Simulation summary

## Sn3Ti5Zr (P63/mcm)
r2SCAN results
field gradient Vzz (Zr): 4.83 ×10²¹ V/m²
field gradient's asymmetry (Zr): 0.00
quadrupole coupling size (Zr): 20.5 MHz
highest NQR line (Zr): 6.16 MHz
field gradient Vzz (Sn): -5.07 ×10²¹ V/m²
field gradient's asymmetry (Sn): 0.45

## chalcopyrite GeMgSb2
r2SCAN+rVV10 results
field gradient Vzz (Mg): 0.67 ×10²¹ V/m²
field gradient's asymmetry (Mg): 0.00
quadrupole coupling size (Mg): 3.24 MHz
highest NQR line (Mg): 0.973 MHz
field gradient Vzz (Ge): 0.73 ×10²¹ V/m²
field gradient's asymmetry (Ge): 0.00

## Ca2IrRhSi2 (Ibam)
r2SCAN results
field gradient Vzz (Si): -0.73 ×10²¹ V/m²
field gradient's asymmetry (Si): 0.38

## GdPt3 (Pm-3m)
r2SCAN results
field gradient Vzz (Gd): 0.00 ×10²¹ V/m²

## Al3Nb2Ti3 (Immm)
r2SCAN results
field gradient Vzz (Nb): 1.45 ×10²¹ V/m²
field gradient's asymmetry (Nb): 0.50
quadrupole coupling size (Nb): 11.2 MHz
highest NQR line (Nb): 1.83 MHz

## La2YNi2 (Cmmm)
r2SCAN results
field gradient Vzz (La): 7.60 ×10²¹ V/m²
field gradient's asymmetry (La): 0.24
quadrupole coupling size (La): 37.9 MHz
highest NQR line (La): 8.07 MHz
field gradient Vzz (Y): -3.31 ×10²¹ V/m²
field gradient's asymmetry (Y): 0.07

## O9RaSi3Zr (P-6c2)
r2SCAN results
field gradient Vzz (Si): 2.73 ×10²¹ V/m²
field gradient's asymmetry (Si): 0.52

## Al3C3Ta4Y2 (C2/c)
r2SCAN results
field gradient Vzz (Y): 4.27 ×10²¹ V/m²
field gradient's asymmetry (Y): 0.61

## Cl6CrIn2Zn (Cm)
r2SCAN+U+rVV10 results
field gradient Vzz (Zn): -6.05 ×10²¹ V/m²
field gradient's asymmetry (Zn): 0.37
quadrupole coupling size (Zn): 17.8 MHz
highest NQR line (Zn): 5.22 MHz
field gradient Vzz (Cr): -5.46 ×10²¹ V/m²
field gradient's asymmetry (Cr): 0.10

## BO3Sb (Cc)
r2SCAN+rVV10 results
field gradient Vzz (Sb): -31.2 ×10²¹ V/m²
field gradient's asymmetry (Sb): 0.07
quadrupole coupling size (Sb): 409 MHz
highest NQR line (Sb): 123 MHz
field gradient Vzz (B): 2.63 ×10²¹ V/m²
field gradient's asymmetry (B): 0.03

## CrGdO6S (P-31c)
r2SCAN+U results
field gradient Vzz (Gd): -14.7 ×10²¹ V/m²
field gradient's asymmetry (Gd): 0.00
quadrupole coupling size (Gd): 451 MHz
highest NQR line (Gd): 225 MHz
field gradient Vzz (Cr): 2.43 ×10²¹ V/m²
field gradient's asymmetry (Cr): 0.00

## Ag5AlLa6 (Cmmm)
r2SCAN results
field gradient Vzz (Al): -0.63 ×10²¹ V/m²
field gradient's asymmetry (Al): 0.91
quadrupole coupling size (Al): 2.22 MHz
highest NQR line (Al): 0.596 MHz